DFT results

With SOGGA, we obtain for TaCu2Al (P63/mmc, hexagonal) a density of states within about 0.2 eV of the Fermi level of 0.266 states/eV per atom.